Simulation summary

| Compound | Symmetry | Theory | Remark | Energy of mixing from TaC and TaO in the Fm-3m structure [meV/atom] |
|---|---|---|---|---|
| COTa2 | P4/mmm | M06-SX | doubtful: it includes the strain energy of another functional's geometry | -79.43 |